Computed values

Calculations on an isolated pair of neutral N and Zr atoms (lowest electronic state found, spin-unrestricted) with scalar-relativistic r2SCAN yield an expectation value of S² (0.15 Å apart) of 0.75, an expectation value of S² (0.2 Å apart) of 0.75, an expectation value of S² (0.25 Å apart) of 3.76, an expectation value of S² (0.3 Å apart) of 3.76, an expectation value of S² (0.35 Å apart) of 3.76 and an expectation value of S² (0.4 Å apart) of 3.76.
Calculations on an isolated system of one neutral bromine atom and one neutral indium atom (lowest state identified, spin-unrestricted SCF) with scalar-relativistic r2SCAN yield an expectation value of S² (2.2 Å apart) of 0.00.
Calculations on an isolated pair of neutral Zn and Rh atoms (lowest electronic state found, spin-unrestricted) with scalar-relativistic r2SCAN yield an expectation value of S² (0.3 Å apart) of 0.75, an expectation value of S² (0.35 Å apart) of 3.76, an expectation value of S² (0.4 Å apart) of 3.76, an expectation value of S² (0.45 Å apart) of 3.76, an expectation value of S² (0.5 Å apart) of 0.76 and an expectation value of S² (0.6 Å apart) of 0.76.
Calculations on an isolated system of one neutral sodium atom and one neutral tellurium atom (lowest state identified, spin-unrestricted SCF) with scalar-relativistic r2SCAN (remark: the basis may hold a barely bound electron too tightly) yield an expectation value of S² (0.2 Å apart) of 0.75 and an expectation value of S² (0.4 Å apart) of 0.75.
With scalar-relativistic r2SCAN, we obtain for an isolated system of one neutral hydrogen atom and one neutral cesium atom (lowest state identified, spin-unrestricted SCF) an expectation value of S² (0.6 Å apart) of 0.00, an expectation value of S² (0.7 Å apart) of 0.00, an expectation value of S² (0.8 Å apart) of 0.41, an expectation value of S² (0.9 Å apart) of 2.00, an expectation value of S² (1 Å apart) of 2.00 and an expectation value of S² (1.1 Å apart) of 2.00.
Calculations on an isolated system of one neutral carbon atom and one neutral neon atom (lowest state identified, spin-unrestricted SCF) with scalar-relativistic r2SCAN yield an expectation value of S² (0.7 Å apart) of 2.00, an expectation value of S² (0.8 Å apart) of 2.01, an expectation value of S² (0.9 Å apart) of 2.01, an expectation value of S² (1 Å apart) of 2.01, an expectation value of S² (1.1 Å apart) of 2.02 and an expectation value of S² (1.2 Å apart) of 2.02.
Calculations on an isolated system of one neutral chlorine atom and one neutral potassium atom (lowest state identified, spin-unrestricted SCF) with scalar-relativistic r2SCAN yield an expectation value of S² (0.15 Å apart) of 2.03, an expectation value of S² (0.2 Å apart) of 6.00, an expectation value of S² (0.25 Å apart) of 6.00, an expectation value of S² (0.3 Å apart) of 2.00, an expectation value of S² (0.35 Å apart) of 2.00 and an expectation value of S² (0.4 Å apart) of 2.00.
With scalar-relativistic r2SCAN, we obtain for an isolated system of one neutral nickel atom and one neutral krypton atom (lowest state identified, spin-unrestricted SCF) an expectation value of S² (0.25 Å apart) of 2.00, an expectation value of S² (0.3 Å apart) of 0.00, an expectation value of S² (0.35 Å apart) of 0.00, an expectation value of S² (0.4 Å apart) of 0.00, an expectation value of S² (0.45 Å apart) of 6.01 and an expectation value of S² (0.5 Å apart) of 2.01.
With scalar-relativistic r2SCAN, we obtain for an isolated pair of neutral Al and Co atoms (lowest electronic state found, spin-unrestricted) an expectation value of S² (0.45 Å apart) of 0.00, an expectation value of S² (0.5 Å apart) of 0.00, an expectation value of S² (0.6 Å apart) of 2.01, an expectation value of S² (0.7 Å apart) of 2.01, an expectation value of S² (0.8 Å apart) of 2.00 and an expectation value of S² (0.9 Å apart) of 2.01.
Calculations on an isolated system of one neutral molybdenum atom and one neutral lead atom (lowest state identified, spin-unrestricted SCF) with scalar-relativistic r2SCAN yield an expectation value of S² (2.6 Å apart) of 6.73.
With scalar-relativistic r2SCAN, we obtain for an isolated pair of neutral B and Na atoms (lowest electronic state found, spin-unrestricted) an expectation value of S² (2 Å apart) of 2.01 and an expectation value of S² (2.2 Å apart) of 2.01.
With scalar-relativistic r2SCAN, we obtain for an isolated pair of neutral Cu and Sn atoms (lowest electronic state found, spin-unrestricted) an expectation value of S² (2.2 Å apart) of 0.76.